[DFT (PBEsol)] ordered Hf0.5Zr0.5O2 in No. 115, +3% uniaxial strain parallel to [001]: electron effective mass = 0.98 electron masses
[DFT (LDA)] TaMoPt4Si6 in No. 6: density of states within about 0.4 eV of the Fermi level = 0.235 states/eV per atom
[DFT (r2SCAN)] VSSe, nanosheet: largest spin moment on one atom = 1.077 μB
[AM05] RhCuAl4 in No. 97, +1% uniaxial strain parallel to [110]: density of states within about 0.2 eV of the Fermi level = 0.374 states/eV per atom, energy relative to the unstrained cell = 0.614 meV/atom, uniaxial stress, positive in tension = 1.430 GPa
[r2SCAN+rVV10] ordered W0.25Mo0.75S2 in No. 44, ε_biax = +1% in the (010) plane: hole mass (harmonic mean over directions) = 0.630 m_e
[r2SCAN+D3(BJ)] ordered Hf0.5Ti0.5SeTe in No. 156: lattice constant a = 3.759 Å, lattice constant c = 12.86 Å, density = 6.747 g/cm³, mean distance to the nearest neighbour = 2.676 Å, shortest distance from Se to its first shell of neighbours = 2.555 Å, longest distance from Se to its first shell of neighbours = 2.640 Å
[DFT (r2SCAN)] MgAl2N2F2 in No. 216: formation energy = -2.0 eV per atom
[PET-OMat-S (machine-learned potential)] PtNiSi2 in No. 26, ε_biax = -0.8% in the (100) plane: volume = 14 Å³ per atom
[DFT (LDA)] CuAl3 in C2/m: density of states within about 0.2 eV of the Fermi level = 0.325 states/eV per atom, mean Fermi velocity = 11.28 10⁵ m/s, shear modulus (Hill average) = 41.05 GPa, Young's modulus (Hill average) = 108.8 GPa, Poisson's ratio (Hill average) = 0.325, longitudinal speed of sound in a polycrystal = 6.138 km/s
[rSCAN] alpha-wolfram: density of states within about 0.2 eV of the Fermi level = 0.402 states/eV per atom, mean Fermi velocity = 8.707 10⁵ m/s
[DFT (PBE)] Au3Ag3Sn2 in No. 38, ε_biax = -1.2% in the (001) plane: lattice constant a = 5.028 Å, lattice constant b = 5.914 Å, lattice constant c = 10.44 Å, density = 12.32 g/cm³, mean distance to the nearest neighbour = 2.927 Å, shortest distance from Au to its first shell of neighbours = 2.922 Å
[PBE+D4] CaIn2BiP in No. 186: density of states within about 0.2 eV of the Fermi level = 0.126 states/eV per atom
[PBEsol+D3+SOC] InSbTe3, nanosheet, biaxial in-plane strain ε = +0.75% (remark: doubtful): ionization energy = 4.8 eV
[DFT (PBE)] TiV2NbO8 in Pm, +4.5% shear strain between [010] and [100]: magnetic moment = 0.2 μB per atom
[DFT (PBE)] rock-salt HgS in Fm-3m, at 6 GPa: density of states within about 0.2 eV of the Fermi level = 0.417 states/eV per atom, mean Fermi velocity = 5.559 10⁵ m/s
[HSE06@PBE] As2S3 (diarsenic trisulfide), nanosheet: electron affinity = 3.5 eV
[DFT (LDA)] rock-salt gallium(III) nitride: bulk modulus = 244 GPa; vs experiment: bulk modulus 208 GPa (NaCl type, bulk material, high-pressure phase, high-pressure X-ray diffraction)
[DFT (r2SCAN)] Sn6S5Se in No. 38: calculated smallest direct gap = 0.146 eV
[SCAN] TiWO5 in No. 107 (remark: doubtful): hole mass (harmonic mean over directions) = 1.459 m_e
[hybrid DFT (HSE06)] Sc4InBN6 in No. 156: calculated smallest direct gap = 1.733 eV
[PBE0] tetragonal zirconium oxide: calculated band gap = 6.5 eV; vs experiment: band gap 5.8 eV (tetragonal)
[DFT (PBEsol)] RuCo2NiSi8 in Cm, +1% uniaxial strain along [001]: lattice constant a = 12.71 Å, lattice constant b = 3.773 Å, lattice constant c = 6.728 Å, density = 5.239 g/cm³, mean distance to the nearest neighbour = 2.316 Å, shortest distance from Ru to its first shell of neighbours = 2.402 Å
[PBE+rVV10L] Zr2Nb2WRe in No. 12 (remark: doubtful: it includes the strain energy of another functional's geometry): formation energy = -0.2 eV per atom
[SCAN] TiSiO4 in R-3m (remark: doubtful: it includes the strain energy of another functional's geometry): formation energy = -3.1 eV per atom